{"compound": "Ba2NbVO6", "space_group": "I4/mmm", "method": "r²SCAN+U shifted to the HSE06 gap", "n(E ⊥ c) at 589 nm": 2.36, "refractive index along the c axis at 589 nm": 2.35}
{"compound": "monoclinic Li3Mg2MoO6", "space_group": "C2/m", "method": "r²SCAN+U shifted to the HSE06 gap", "refractive index at 589 nm at 29° to the c axis": 2.02, "n (E ∥ b, λ = 589 nm)": 2.31, "principal refractive index at 589 nm (10° from a)": 2.36}
{"compound": "Rb2KAgO", "space_group": "P4/mmm", "method": "r²SCAN+rVV10 shifted to the HSE06 gap", "n(E ⊥ c) at 589 nm": 2.23, "refractive index along the c axis at 589 nm": 2.19}
{"compound": "orthorhombic Ba2VN3", "space_group": "Cmce", "method": "r²SCAN shifted to the HSE06 gap", "refractive index na at 589 nm": 2.77, "n (E ∥ b, λ = 589 nm)": 2.77, "refractive index along the c axis at 589 nm": 2.82}
{"compound": "monoclinic Rb5Zr4F21", "space_group": "P21", "method": "r²SCAN shifted to the HSE06 gap", "principal refractive index at 589 nm (44° from a)": 1.48, "refractive index at 589 nm at 36° to the c axis": 1.49, "n (E ∥ b, λ = 589 nm)": 1.50}
{"compound": "tetragonal K4Li2TiGe4O13", "space_group": "P4nc", "method": "r²SCAN shifted to the HSE06 gap", "n(E ⊥ c) at 589 nm": 1.70, "refractive index along the c axis at 589 nm": 1.71}
{"compound": "Ag2AuNpCl8", "space_group": "P-1", "method": "r²SCAN+rVV10 shifted to the HSE06 gap", "refractive index n at 12° from [010] (λ = 589 nm)": 1.98, "index of refraction at 589 nm approximately perpendicular to the bc-plane": 2.33, "refractive index at 589 nm at 39° to the c axis": 2.53}
{"compound": "tetragonal Li2LaPuF8", "space_group": "I-4", "method": "r²SCAN shifted to the HSE06 gap", "n(E ⊥ c) at 589 nm": 1.51, "refractive index along the c axis at 589 nm": 1.54}
{"compound": "trigonal BaSb2O6 (barium antimonate)", "space_group": "P-31m", "method": "r²SCAN shifted to the HSE06 gap", "n(E ⊥ c) at 589 nm": 1.82, "refractive index along the c axis at 589 nm": 1.79}
{"compound": "K4HgAs2", "space_group": "R-3m", "method": "r²SCAN+rVV10 shifted to the HSE06 gap", "n(E ⊥ c) at 589 nm": 2.41, "refractive index along the c axis at 589 nm": 3.80}
{"compound": "Cd2PaNpO8", "space_group": "Cmmm", "method": "r²SCAN shifted to the HSE06 gap", "refractive index na at 589 nm": 2.28, "n (E ∥ b, λ = 589 nm)": 2.09, "refractive index along the c axis at 589 nm": 2.37}
{"compound": "monoclinic BiMnWO6", "space_group": "Cc", "method": "r²SCAN+U shifted to the HSE06 gap", "refractive index at 589 nm at 17° to the c axis": 2.35, "n (E ∥ b, λ = 589 nm)": 2.41, "principal refractive index at 589 nm (18° from a)": 2.48}
{"compound": "rhombohedral CoTcF6", "space_group": "R-3", "method": "r²SCAN+U shifted to the HSE06 gap", "n(E ⊥ c) at 589 nm": 1.67, "refractive index along the c axis at 589 nm": 1.68}
{"compound": "monoclinic K2U3TaO12", "space_group": "C2/m", "method": "r²SCAN+U shifted to the HSE06 gap", "index of refraction at 589 nm approximately perpendicular to the bc-plane": 1.99, "n (E ∥ b, λ = 589 nm)": 2.00, "refractive index at 589 nm at 6° to the c axis": 2.00}
{"compound": "ZnNi4O5", "space_group": "Immm", "method": "r²SCAN+U shifted to the HSE06 gap", "refractive index na at 589 nm": 2.22, "n (E ∥ b, λ = 589 nm)": 2.24, "refractive index along the c axis at 589 nm": 2.23}
{"compound": "monoclinic C6H4N2S4", "space_group": "P21/c", "method": "r²SCAN+rVV10 shifted to the HSE06 gap", "principal refractive index at 589 nm (22° from a)": 1.69, "refractive index at 589 nm at 33° to the c axis": 2.36, "n (E ∥ b, λ = 589 nm)": 2.56}
{"compound": "tetragonal AcTeCl", "space_group": "P4/nmm", "method": "r²SCAN+rVV10 shifted to the HSE06 gap", "n(E ⊥ c) at 589 nm": 2.80, "refractive index along the c axis at 589 nm": 2.57}
{"compound": "Mg2MnSnO6", "space_group": "R3", "method": "r²SCAN+U shifted to the HSE06 gap", "n(E ⊥ c) at 589 nm": 2.22, "refractive index along the c axis at 589 nm": 2.23}
{"compound": "AgCuS", "space_group": "Fddd", "method": "r²SCAN shifted to the HSE06 gap", "refractive index na at 589 nm": 3.08, "n (E ∥ b, λ = 589 nm)": 3.44, "refractive index along the c axis at 589 nm": 3.24}
{"compound": "rhombohedral RbLuPo2", "space_group": "R-3m", "method": "r²SCAN+rVV10 shifted to the HSE06 gap", "n(E ⊥ c) at 589 nm": 3.35, "refractive index along the c axis at 589 nm": 2.87}
{"compound": "trigonal Cs3Rb(TeO3)2", "space_group": "P-3m1", "method": "r²SCAN+rVV10 shifted to the HSE06 gap", "n(E ⊥ c) at 589 nm": 1.80, "refractive index along the c axis at 589 nm": 1.72}
{"compound": "monoclinic NaSrVO4", "space_group": "P21/c", "method": "r²SCAN shifted to the HSE06 gap", "refractive index at 589 nm at 23° to the c axis": 1.89, "n (E ∥ b, λ = 589 nm)": 1.89, "principal refractive index at 589 nm (50° from a)": 1.90}
{"compound": "Cs2HfCl8", "space_group": "C2/m", "method": "r²SCAN+rVV10 shifted to the HSE06 gap", "refractive index along the c axis at 589 nm": 1.70, "n (E ∥ b, λ = 589 nm)": 1.70, "refractive index at 589 nm normal to the bc plane": 1.92}
{"compound": "trigonal BaPtNpO6", "space_group": "P312", "method": "r²SCAN shifted to the HSE06 gap", "n(E ⊥ c) at 589 nm": 2.36, "refractive index along the c axis at 589 nm": 2.10}
{"compound": "monoclinic HfSe2S", "space_group": "P21/m", "method": "r²SCAN+rVV10 shifted to the HSE06 gap", "refractive index at 589 nm normal to the ab plane": 2.92, "n (E ∥ b, λ = 589 nm)": 3.14, "refractive index na at 589 nm": 4.30}
{"compound": "monoclinic Na2SbBr5", "space_group": "C2", "method": "r²SCAN+rVV10 shifted to the HSE06 gap", "index of refraction at 589 nm approximately perpendicular to the bc-plane": 2.18, "refractive index at 589 nm at 5° to the c axis": 2.24, "n (E ∥ b, λ = 589 nm)": 4.30}
{"compound": "triclinic Cs3NbF6", "space_group": "P-1", "method": "r²SCAN shifted to the HSE06 gap", "refractive index n at 50° from [010] (λ = 589 nm)": 1.53, "refractive index at 589 nm at 29° to the c axis": 1.54, "principal refractive index at 589 nm (15° from a)": 1.56}
{"compound": "Sm3SbO7", "space_group": "Cmcm", "method": "r²SCAN shifted to the HSE06 gap", "refractive index na at 589 nm": 1.98, "n (E ∥ b, λ = 589 nm)": 1.99, "refractive index along the c axis at 589 nm": 1.98}
{"compound": "hexagonal Ce3ZnAlS7", "space_group": "P63", "method": "r²SCAN shifted to the HSE06 gap", "n(E ⊥ c) at 589 nm": 2.35, "refractive index along the c axis at 589 nm": 2.27}
{"compound": "orthorhombic Rb5Au2OCl", "space_group": "Immm", "method": "r²SCAN+rVV10 shifted to the HSE06 gap", "refractive index na at 589 nm": 1.90, "n (E ∥ b, λ = 589 nm)": 2.00, "refractive index along the c axis at 589 nm": 2.07}
{"compound": "orthorhombic Rb2PO3F (rubidium monofluorophosphate)", "space_group": "Pnma", "method": "r²SCAN shifted to the HSE06 gap", "refractive index na at 589 nm": 1.51, "n (E ∥ b, λ = 589 nm)": 1.53, "refractive index along the c axis at 589 nm": 1.53}
{"compound": "triclinic Cu6OF11", "space_group": "P1", "method": "r²SCAN shifted to the HSE06 gap", "refractive index at 589 nm at 24° to the c axis": 1.51, "principal refractive index at 589 nm (30° from a)": 2.04, "refractive index n at 23° from [010] (λ = 589 nm)": 2.28}